DFT results

Q: What does r2SCAN meta-GGA give for Sc4Te7Se [Cm]?
A: The formation energy per atom is -1.17 eV/atom.

Q: What does r2SCAN meta-GGA give for B2 LuZn [Pm-3m]?
A: The formation energy per atom is -0.39 eV/atom.

Q: What does HSE06 hybrid DFT give for the Y-Pt-Al compound YPt2Al3 [P6/mmm]?
A: The formation energy per atom is -1.16 eV/atom.

Q: What does DFT (PBEsol) give for the Y-Rh-In compound Y2Rh2In [Immm]?
A: The formation energy per atom is -0.77 eV/atom.

Task: estimate the PET-OMat-S (machine-learned potential) result for MoTi2SiC4 [P3m1].
Answer: formation energy per atom 0.02 eV/atom

Q: What does LAK give for Zr3AuGa5 [P-62m] (remark: doubtful: it includes the strain energy of another functional's geometry)?
A: The formation energy per atom is -0.48 eV/atom.

Q: What does r2SCAN+rVV10+SOC give for tin tungsten sulfide (SnWS4) [Cm]?
A: The formation energy per atom is -0.43 eV/atom.

Task: estimate the DFT (PBEsol) result for the Ti-Ag compound Ti3Ag [P6_3/mmc].
Answer: formation energy per atom 0.08 eV/atom

Q: What does TM give for BiIn2SbTe6 [Pm] (remark: doubtful: it includes the strain energy of another functional's geometry)?
A: The formation energy per atom is -0.24 eV/atom.

Q: What does HSE06 hybrid DFT give for Hf2Cu [P4/mmm] (remark: doubtful: it includes the strain energy of another functional's geometry)?
A: The formation energy per atom is 0.00 eV/atom.

Task: estimate the DFT (PBEsol) result for InGa2BAs4 [Cm].
Answer: formation energy per atom -0.06 eV/atom

Q: What does DFT (PBEsol) give for yttrium manganese ruthenium silicide (Y2Mn3RuSi4) [C222] (remark: doubtful: it relaxed to a cell whose proportions differ from the given one's by over 8%)?
A: The formation energy per atom is -0.72 eV/atom.

Task: estimate the DFT (PBEsol) result for platinum indium antimonide (Pt3InSb) [P-6m2].
Answer: formation energy per atom -0.25 eV/atom

Q: What does revTPSS give for thallium tin telluride (Tl2SnTe) [I-42d]?
A: The formation energy per atom is 0.11 eV/atom.

Task: estimate the DFT-LDA result for cubic Zr2C [Fd-3m] (remark: doubtful: it includes the strain energy of another functional's geometry).
Answer: formation energy per atom -0.68 eV/atom

Task: estimate the optB88-vdW result for MgCu2SiS2TeSe [P1].
Answer: formation energy per atom -0.58 eV/atom

Q: What does HSE06 hybrid DFT give for the Mg-Ni-Al compound MgNi2Al [P4/mmm]?
A: The formation energy per atom is -0.47 eV/atom.

Q: What does DFT (PBEsol) give for CdScAlSe3Te [P1]?
A: The formation energy per atom is -0.84 eV/atom.

Task: estimate the SCAN result for lanthanum rhodium telluride (LaRhTe) [F-43m] (remark: doubtful: it includes the strain energy of another functional's geometry).
Answer: formation energy per atom -1.26 eV/atom

Q: What does r2SCAN+D3(BJ) give for Ge2AsPSe2 [P-1]?
A: The formation energy per atom is -0.12 eV/atom.

Task: estimate the PET-OMat-S (machine-learned potential) result for ZrSiC2 [P6_3mc].
Answer: formation energy per atom -0.01 eV/atom

Task: estimate the PET-MAD-S 1.6 (machine-learned potential) result for Fr2NbSeI4Cl [I4mm].
Answer: formation energy per atom -1.40 eV/atom

Task: estimate the r2SCAN+rVV10 result for the Zr-Ni-Co compound Zr4NiCo [I422].
Answer: formation energy per atom -0.24 eV/atom

Task: estimate the TPSS result for the Hf-Rh-Cd compound Hf4RhCd [P4/mmm].
Answer: formation energy per atom -0.36 eV/atom

Q: What does r2SCAN+rVV10 give for lutetium lanthanum carbide (LuLaC2) [R-3m]?
A: The formation energy per atom is 0.03 eV/atom.

Q: What does r2SCAN meta-GGA give for cadmium manganese titanium oxide (CdMn2TiO6) [R3]?
A: The formation energy per atom is -2.30 eV/atom.

Task: estimate the DFT-LDA result for Pb6SSe5 [C2/m] (remark: doubtful: it includes the strain energy of another functional's geometry).
Answer: formation energy per atom -0.51 eV/atom

Task: estimate the PET-OMAD-S (machine-learned potential) result for the Ca-Pd-Au-Ga compound CaPdAuGa [R3m].
Answer: formation energy per atom -0.63 eV/atom

Task: estimate the HSE06 hybrid DFT result for GeO2 [P2_1/c] (remark: doubtful: it includes the strain energy of another functional's geometry).
Answer: formation energy per atom -1.68 eV/atom
In experiments on GeO2 (phase not stated), the formation enthalpy is -580 kJ/mol (298 K).

Task: estimate the DFT-LDA result for HfZrTiTe6 [P3m1] (remark: doubtful: it includes the strain energy of another functional's geometry).
Answer: formation energy per atom -0.78 eV/atom

Task: estimate the optB88-vdW result for Ni5AgSn2 [Amm2] (remark: doubtful: it includes the strain energy of another functional's geometry).
Answer: formation energy per atom 0.05 eV/atom

Q: What does HSE06+D3(BJ) give for MgBi2F12 [P-1]?
A: The formation energy per atom is -2.22 eV/atom.